First-principles data

We ran optB88-vdW on rev-vdW-DF2 geometries on an ordered monolayer of the aminosilane C22H49NSi (O-H* + R-SiMe2(NMe2) → O-SiMe2R* + HNMe2, R = octadecyl) on Si(111), with one OH on each top Si atom (3.13 molecules per nm², 2 per cell) (remark: not checked against measurements) and found that its monolayer formation energy per molecule from the uncoated substrate and the vapor (negative values favorable) is -2.45 eV.

We ran r2SCAN+rVV10 on rev-vdW-DF2 geometries on an ordered monolayer of the aminosilane C15H33NSi (O-H* + R-SiMe2(NMe2) → O-SiMe2R* + HNMe2, R = undec-10-enyl) on 4H-SiC(0001), with one OH on each top Si atom (3.05 molecules per nm², 1 per cell) (remark: not checked against measurements; on the hexagonally stacked one of this polytype's two terraces; the reference surface relaxed to a lower form) and found that its monolayer formation energy per molecule from the uncoated substrate and the vapor (negative values favorable) is -0.92 eV.

We ran rev-vdW-DF2 on an ordered monolayer of the carboxylic acid C12H24O3 (R-COOH → RCOO* + ½ H2, R = 11-hydroxyundecyl) on clean TiN(100) surface (surface density 3.2 molecules per nm², 2 in each cell) (remark: not checked against measurements) and found that its monolayer formation energy per molecule from the uncoated substrate and the vapor (negative values favorable) is -3.18 eV, its grafting energy per unit area from the vapour onto the ungrafted surface (negative = favourable) is -10.2 eV/nm² and its substrate work function before coating is 3.18 eV.

When an ordered monolayer of the phosphonic acid C6H7O3P (R-PO(OH)2 → RPO3H* + ½ H2, R = phenyl) on pristine (111) facet of Pd (surface density 4.36 molecules per nm², 2 in each cell) is calculated with rev-vdW-DF2 (remark: not checked against measurements; r2SCAN+rVV10's magnetism here may be an artefact; without spin, though the layer may be magnetic), the monolayer formation energy per molecule from the uncoated substrate and the vapor (negative values favorable) is -1.25 eV and the grafting energy per unit area from the vapour onto the ungrafted surface (negative = favourable) is -5.5 eV/nm².